La2Y2Rh3 [I213] by r2SCAN => modulus of rigidity 25 GPa, Young's modulus of elasticity 66 GPa
As5Se8 [F-43m] by r2SCAN+rVV10 => modulus of rigidity 7 GPa, Young's modulus of elasticity 20 GPa
InGeS [R-3m] by r2SCAN+rVV10 => modulus of rigidity 23 GPa, Young's modulus of elasticity 57 GPa
BaZn2O3 [Cmc21] by PBEsol => modulus of rigidity 29 GPa, Young's modulus of elasticity 79 GPa